Computed values

[ωB97X-D3(BJ)] gaseous HNC, name: hydrogen isocyanide: d(N–C) = 1.164 angstrom, d(N–H) = 0.998 angstrom, angle subtended at N by C and H = 180 °